Simulation summary

| Formula | Space group | System | Theory | Remark | Result |
|---|---|---|---|---|---|
| free-standing (111) slab of polar orthorhombic (Pca21) HfO$_2$ with 6 cation layers | - | polar axis c, with 1 × (OH⁻ added on the positive face and H⁺ added on the negative face), doped with 2 N for O and 1 O vacancy per 45 Å² cell, dopants in the outermost cation layer at the polarization's negative face | LDA on r2SCAN+rVV10 geometries | not checked against measurements; includes a lasting rearrangement of the host | dissolution energy of N from NH$_3$ with formation of H$_2$O 2.462 eV per N |
| zircon (ZrSiO$_4$) | - | vacancy–H complex ($\mathrm{V_{O}}$–$\mathrm{H_{i}}$), charge -1, atom: Zr with 1 H at 1.93 Å and 7 O at 2.17 to 2.53 Å, 1.8 Å from the defect | r2SCAN ΔSCF | such values missed their lab check, which had only other elements | Zr 3d core-level binding energy shift from the defect-free crystal -1.51 eV; initial-state Zr 3d binding-energy shift with respect to the pristine crystal -0.83 eV; final-state term of the Zr 3d CLS (referenced to the defect-free bulk) -0.68 eV |
| β-gallia | No. 12 | substitutional Ta impurity at the Ga site, gallium site having 6 oxygen neighbours, mean distance 2.00 Å, excess of spin-up over spin-down worth 0 μB at charge +2 and 1 μB at charge +1 | DFT (r2SCAN) | one charge would lose its carrier to a band; such energies were too low in their lab check | E$_{abs}$ for electron photoemission to the conduction band from q = +1 (vertical) 0.91 eV |
| clean (111) surface of palladium | - | N atom (bonded to 2 C and Si, and to Pd of the surface) of intact adsorbed SiMe3(NMe2), coverage = 0.95/nm2 | PBEsol ΔSCF on r2SCAN+rVV10 geometries | not checked against measurements | core-level N 1s binding-energy shift (relative to N bonded to 2 C and Si in gaseous SiMe3(NMe2), after adding the adsorbate-free surface's work function) 0.35 eV |